Simulation summary

La- and Nb-codoped o-ZrO2 (Pca2₁), La at 6.25% and Nb at 6.25% of the cation sublattice, (001) film, 0% biaxial strain, Zr28La2Nb2O64 SQS cell, homogeneous polarization switching via the tetragonal phase; r²SCAN+rVV10 (remark: this method missed its lab check; real films switch at far lower fields); intrinsic coercive field from the path's steepest slope (forward) 7.0 MV/cm; intrinsic coercive field from the path's steepest slope (backward) 6.9 MV/cm
polar orthorhombic (Pca21) HfO2 with Y on 12.5% of the cation sites and compensating vacancies on 3.12% of the O sites, biaxially strained (0%) (111) film, single Hf28Y4O62 SQS, coherent polarization reversal, O-crossing path through Pbcm (cation planes traversed); LDA (remark: the same calculation in r2SCAN+rVV10 missed its lab check; real films switch at far lower fields); intrinsic coercive field from the path's steepest slope (forward) 25.1 MV/cm; intrinsic coercive field from the path's steepest slope (backward) 29.5 MV/cm